Computed values

(01-12) Ba4Ir3TaO12 surface [R-3m], top layer Ba, then O, from the bulk band edges
functional: DFT-HSE06
electron affinity: 2.37 eV

(001) La2Si3O9 surface [C2/m], top layer half a plane of O, then 2 O and Si, from the bulk band edges
functional: DFT-HSE06
electron affinity: 1.30 eV

(100) Zn2GeSiN4 surface [P2_1], top layer ZnGeN, then N, from the bulk band edges
functional: DFT-HSE06
electron affinity: 2.59 eV

(102) Cu2InAlS4 surface [I-42m], top layer S, then Cu2InAlS2, from the bulk band edges
functional: DFT-HSE06
electron affinity: 4.28 eV

(100) Sn2GeF8 surface [C2/m], top layer Sn, then 3 F, from the bulk band edges
functional: DFT-HSE06
electron affinity: 2.23 eV

Y2MnCrO6 [P21/c], (111) surface, ending in O over 2 O, O and O, from the bulk band edges
functional: DFT-HSE06
electron affinity: 3.69 eV

chalcopyrite CuAlSe2 [I-42d], (102) surface, ending in CuAlSe2 over CuAlSe2, from the bulk band edges
functional: DFT-r2SCAN
electron affinity: 3.85 eV

BiMg2MnO6 [R3], (2-1-13) surface, ending in Mg over O, from the bulk band edges
functional: DFT-r2SCAN
electron affinity: 5.65 eV

(11-2) KCrV2O7 surface [P2/c], top layer half a plane of O, then half a plane of O and O, from the bulk band edges
functional: r²SCAN+U
electron affinity: 4.96 eV

(1-10) RbSbBrF3 surface [P-1], top layer F, then Sb, from the bulk band edges
functional: DFT-r2SCAN
electron affinity: 2.14 eV

(110) MgB2O4 surface [C2/c], top layer O, then B, from the bulk band edges
functional: DFT-r2SCAN
electron affinity: 0.17 eV

(10-11) SrBi2SnS6 surface [R3], top layer half a plane of S, then Sn, from the bulk band edges
functional: r²SCAN+rVV10
electron affinity: 4.74 eV

(110) Cu2SiSe3 surface [Cmc2_1], top layer CuSiSe2, then Cu2Se2, from the bulk band edges
functional: DFT-r2SCAN
electron affinity: 4.15 eV

(0001) Li8PtO6 surface [R-3], top layer 3 Li, then 3 O, from the bulk band edges
functional: DFT-HSE06
electron affinity: 0.02 eV

(11-20) KGaBr4 surface [R3c], top layer 2 Br, then Br, from the bulk band edges
functional: DFT-HSE06
electron affinity: 3.08 eV

NaNiF3 [Pnma], (001) surface, ending in 2 F over F, from the bulk band edges
functional: DFT-HSE06
electron affinity: 1.82 eV

Ca3Co2O6 [C2/c], (001) surface, ending in O over CaCo, from the bulk band edges
functional: r²SCAN+U
electron affinity: 3.39 eV

AgAsSeO6 [P312], (0001) surface, ending in half a plane of Ag over 3 O, from the bulk band edges
functional: DFT-r2SCAN
electron affinity: 4.34 eV

(201) Sr3GaP3 surface [Cmce], top layer Sr, then P, P, Sr and Ga, from the bulk band edges
functional: r²SCAN+rVV10
electron affinity: 2.98 eV

(110) CdAl4O7 surface [C2/c], top layer O, then Al, from the bulk band edges
functional: DFT-r2SCAN
electron affinity: 3.17 eV

(103) anti-Ruddlesden-Popper Ca4P2O surface, top layer half a plane of Ca, then P, from the bulk band edges
functional: DFT-r2SCAN
electron affinity: 0.50 eV

(100) CdSb2 surface [I4_122], top layer half a plane of Cd, then Sb, from the bulk band edges
functional: DFT-HSE06
electron affinity: 4.30 eV

(10-10) Ba5V5O14 surface [P-3m1], top layer Ba2VO2, then O, from the bulk band edges
functional: DFT-r2SCAN
electron affinity: 1.90 eV

(001) BaYF5 surface [C2/c], top layer F, then F and BaYF, from the bulk band edges
functional: DFT-r2SCAN
electron affinity: 0.64 eV

(010) KNH2SO3 surface [Pbcm], top layer 2 O, then 2 H, from the bulk band edges
functional: DFT-r2SCAN
electron affinity: 1.45 eV

(001) stannite Cu2CoSiS4 surface, top layer half a plane of Cu, then 2 S, from the bulk band edges
functional: DFT-r2SCAN
electron affinity: 4.27 eV

(110) KAuS5 surface [Ibam], top layer 2 S, then half a plane of K and S, from the bulk band edges
functional: DFT-r2SCAN
electron affinity: 3.17 eV

(210) MgCd4S5 surface [I-4], top layer MgCd4S5, then MgCd4S5, from the bulk band edges
functional: r²SCAN+rVV10
electron affinity: 4.39 eV

(010) Mg2CdZn2Se5 surface [Imm2], top layer MgSe, then MgSe, from the bulk band edges
functional: r²SCAN+rVV10
electron affinity: 3.97 eV

(110) Ba4GeSiS8 surface [Pmc2_1], top layer 2 S (out of Ba2GeSiS4), then Ba2GeSiS2 (out of Ba2GeSiS4) and 3 S, from the bulk band edges
functional: r²SCAN+rVV10
electron affinity: 3.79 eV

(001) AgTaF6 surface [P4_2/mcm], top layer half a plane of Ag, then 2 F, from the bulk band edges
functional: DFT-r2SCAN
electron affinity: 3.43 eV

(110) SrGe2O5 surface [C2/c], top layer O, then Sr, from the bulk band edges
functional: DFT-HSE06
electron affinity: 4.24 eV